According to r²SCAN + SOC, Al3CrS6 (R3) has a magnetocrystalline anisotropy K of 0.0012 MJ/m³ and a magnetic anisotropy energy (MAE) of 0.0014 meV per magnetic atom.

At the r²SCAN+U level, CrP3O9 (P21/c) (at 600 K) shows a grain-interior phonon thermal conductivity parallel to a at 100 nm grain size of 1.4 W m⁻¹ K⁻¹, a lattice thermal conductivity along the b axis within a single 100 nm grain of 1.3 W m⁻¹ K⁻¹ and a κ$_L$ ∥ c (within one 100 nm grain) of 1.8 W m⁻¹ K⁻¹.

At the r²SCAN+rVV10 level, ZnAl2Te2Se2 (C2) shows a per-axis rms displacement of Zn atoms from equilibrium at 0 K of 0.050 Å, a per-axis rms displacement of Al atoms from equilibrium at 0 K of 0.053 Å, a per-axis rms displacement of Te atoms from equilibrium at 0 K of 0.040 Å and a per-axis rms displacement of Se atoms from equilibrium at 0 K of 0.045 Å.

At the r2SCAN level, SrIrPtGe$_2$ (P4/nmm, tetragonal) shows a V$_{zz}$ at the Ir nucleus of 8.17 ×10²¹ V/m² and a η of the EFG at Ir of 0.00.

At the r²SCAN + SOC level, Co$_4$PdPt$_4$ (I4/mmm, tetragonal) shows a local orbital moment on Co for spin quantisation along the c axis of 0.072 μB, a local orbital moment on Pd for spin quantisation along the c axis of 0.017 μB, a local orbital moment on Pt for spin quantisation along the c axis of 0.071 μB, an orbital magnetic moment of cobalt with spins along the a axis of 0.066 μB, an orbital magnetic moment of palladium with spins along the a axis of 0.011 μB and an orbital magnetic moment of platinum with spins along the a axis of 0.075 μB.

At the r²SCAN with HSE06 band edges level, a Ba$_{i}$ center in Ba$_2$Nb$_2$O$_7$ (Cmc2$_1$, orthorhombic) shows a (+1/+2) level's depth below the conduction band minimum of 0.31 eV.

At the r2SCAN level, YScOsO$_6$ (P$\bar{3}$1c, trigonal) shows a stiffness constant D in the magnon dispersion E = Dq² of 243 meV Å² and an exchange stiffness constant of 1.7 pJ/m.

According to r2SCAN, Ti$_2$O(PO$_4$)$_2$ (P$\bar{1}$, triclinic) has a per-axis rms displacement of Ti atoms from equilibrium at 0 K of 0.041 Å, a per-axis rms displacement of P atoms from equilibrium at 0 K of 0.042 Å and a per-axis rms displacement of O atoms from equilibrium at 0 K of 0.062 Å.

According to r2SCAN, SrRh$_2$O$_4$ (I4$_1$, tetragonal) has a DOS at the Fermi level of 0.32 per eV per atom and a Sommerfeld constant without mass enhancement of 5.32 mJ/(mol K²).

At the r²SCAN + SOC level, Bi$_2$OS$_2$ (P4/nmm, tetragonal) (remark: The undoped crystal's own electrons and holes change the coefficient by 10 μV/K or more up to 10¹⁸ per cm³ at 600 K and up to 10¹⁹ at 900 K, and the second set's often at heavier doping and lower temperature too. Those values, of which some even have their sign reversed, hang on the gap, and on giving electrons and holes the same relaxation time. r2SCAN usually makes a gap too narrow. HSE06 gives these bands a gap of 0.64 eV) shows an intrinsic electrical conductivity divided by the relaxation time at 900 K of 1.0 ×10¹⁸ per Ω m s.

According to r²SCAN + SOC, MnNi4Ge (C2/m) has a Mn orbital moment for magnetization along the b axis of 0.017 μB and a μ$_{orb}$ of Mn (spins ∥ [0.28 0 1]) of 0.018 μB.

At the r2SCAN level, Sr$_8$Sn$_2$Ge (C2/m, monoclinic) shows a V$_{zz}$ at the Sn nucleus of 8.45 ×10²¹ V/m², a η of the EFG at Sn of 0.59, a V$_{zz}$ at the Ge nucleus of -3.62 ×10²¹ V/m², a η of the EFG at Ge of 0.51, an absolute value of the nuclear quadrupole coupling constant of germanium of 17.1 MHz and a maximum germanium nuclear quadrupole resonance (NQR) frequency of 2.80 MHz.

According to r²SCAN+rVV10, a R$\bar{3}$m CuRhO$_2$(10$\bar{1}$4)/P4$_2$/mnm SnO$_2$(110) stack has a work of separation W$_{sep}$ of 2.06 J m-2 and an interfacial dipole of 0.15 eV.

At the r²SCAN+U with HSE06's shift level, a-Si$_{0.37}$Al$_{0.33}$La$_{0.3}$O$_{1.69}$ (remark: a learned potential made the glass) shows a theoretical E$_g$ (Tauc) of 6.136 eV and a n(633 nm) of 1.743.

At the r²SCAN+U level, InAlVF$_6$ (P312, trigonal) shows a u$_{rms}$ of In along c at 298 K of 0.177 Å, a root-mean-square displacement of indium perpendicular to the c axis at 298 K of 0.174 Å, a u$_{rms}$ of Al along c at 298 K of 0.136 Å, a root-mean-square displacement of aluminum perpendicular to the c axis at 298 K of 0.103 Å, a u$_{rms}$ of V along c at 298 K of 0.140 Å and a root-mean-square displacement of vanadium perpendicular to the c axis at 298 K of 0.102 Å.

According to r²SCAN with HSE06 band edges, a Ba$_{i}$ center in Ba$_2$Sn$_3$O$_8$ (C2/m, monoclinic) (optimal growth conditions for forming the defect) (remark: further charges may be stable) has a defect formation energy ΔH$_D$,q (q = +2, E$_F$ = E$_V$) of -1.85 eV.